First-principles data

formula; system; method; remark; Ga 2p core-level binding energy shift relative to the Ga average in the defect-free film [eV]
amorphous GaZnO_x (Ga/Zn = 2/1); "Ga atom (with a share of the trapped electrons; neighbours O at 1.89, 1.90 and 2.06 Å; nearest metal Ga at 2.43 Å; 1.8 Å from the defect) at an O vacancy (charge 0; the missing O was bonded to 3 Ga; nearest metals Ga at 1.3 Å, Ga at 1.8 Å, Ga at 2.9 Å, Zn at 3.4 Å and Ga at 3.5 Å)"; HSE06 ΔSCF on r2SCAN geometries; "not checked against measurements; a learned potential made the glass; includes a lasting rearrangement of the glass"; -0.53